First-principles data

Crystal  Space group  Theory  Result
tetragonal Au$_5$SnGe  P4/mmm  r2SCAN meta-GGA  CIE L* 85; CIELAB red-green coordinate a* 0.00; CIELAB b* 3; C* (CIELAB color) 3
Y3Rh2Sn3  Cmcm  r2SCAN meta-GGA  ρ × λ (worst axis) 33.7 ×10⁻¹⁶ Ω m²
tetragonal La$_2$RhPd$_3$Ga$_4$  P$\bar{4}$m2  r2SCAN meta-GGA  La 5d orbital occupancy per atom 2.0; occupied La 5d band center relative to the Fermi level -2.55 eV; La 4f orbital occupancy per atom 0.2; occupied La 4f band center relative to the Fermi level -1.86 eV; Rh 4d orbital occupancy per atom 8.4; occupied Rh 4d band center relative to the Fermi level -2.54 eV
rhombohedral RbYNb$_6$Cl$_{18}$  R3  r²SCAN+rVV10  Bader volume averaged over Rb sites 27.1 Å^3; Bader volume averaged over Y sites 14.1 Å^3; Bader volume averaged over Nb sites 13.7 Å^3; Bader volume averaged over Cl sites 27.2 Å^3